First-principles data

When the F_{i} defect in hexagonal hafnium (space group No. 194) (lowest-energy site, F coordinated by 6 Hf) is calculated with DFT (r2SCAN), the shortest F-Hf interatomic distance is 2.33 angstrom and the shortest distance from F to any Hf site of the undistorted host lattice is 2.23 angstrom.